Computed values

[rev-vdW-DF2] CH2C(CH2)N on the Al-terminated (001) surface of θ-phase CuAl2 (remark: the surface itself rearranges): nearest-neighbour C_ads–Al_surf distance = 2.05 Å, nearest-neighbour N_ads–Al_surf distance = 1.88 Å, longest intra-adsorbate C-H bond length = 1.10 Å, longest C-C bond length in the adsorbate = 1.47 Å, C–N bond length in the adsorbate = 1.34 Å